DFT results

## β-Si3N4 [P63/m], Sb on N's site, on the N site with 3 Si neighbours at a mean 1.74 Å, net spin 1 μB at charge +1 and 0 μB at charge 0
DD-r2SCAN results
remark: it has rearranged away from the named sites; one charge is never the lowest (negative U); such values missed their lab check
emission width at 0 K (electron capture at charge +1): 0.58 eV
emission width at 0 K (hole capture at charge 0): 0.54 eV

## monoclinic HfO2 [P21/c], Bi on Hf's site, net spin 1 μB at charge 0 and 0 μB at charge -1
HISS results
remark: one charge is never the lowest (negative U); the host also self-traps holes; such values missed their lab check
emission width at 0 K (hole capture at charge -1): 0.56 eV

## 4H-silicon carbide, V_C–Ti_Si pair, C_h–Si_k site pair, total magnetization 1 μ_B (q = -1) and 0 μ_B (q = -2)
DD-r2SCAN results
remark: such values missed their lab check
emission width at 0 K (hole capture at charge -2): 0.39 eV

## silicon (Si), point defect Cr_Si, net magnetization 2 μB (q = 0), 3 μB (q = -1)
DD-r2SCAN results
remark: may be a broken-symmetry spin state; such values missed their lab check
emission width at 0 K (hole capture at charge -1): 0.11 eV